Simulation summary

| Crystal | Symmetry | System | Theory | Volume [Å³ per atom] |
|---|---|---|---|---|
| Pt3W | R-3m, No. 166 | - | HSE | 15 |
| CrWZr | P-4m2, No. 115 | - | GGA-PBEsol | 16 |
| Nb5MoCo4 | P4/mmm | -1.5% biaxial strain in the (001) plane | GGA-PBEsol | 14 |
| Al2LaPt2 | P4/nmm, No. 129 | - | r²SCAN | 19 |